First-principles data

| Compound | System | Theory | Remark | Lowest segregation energy E$_{seg}$,min with respect to the most stable solute site in bulk Ru (negative if bound) [eV] |
|---|---|---|---|---|
| Mo at the Σ7 (21-30)[0001] symmetric tilt grain boundary in hcp Ru | 1.64 solute atoms per nm² | DFT-PBEsol | the same calculation in r2SCAN missed its lab check | -0.47 |